DFT-PBEsol predicts that an isolated sheet of VZrSe2Te2 (ε_biax = +1.6% in plane) has a net moment of 0.23 μB/atom.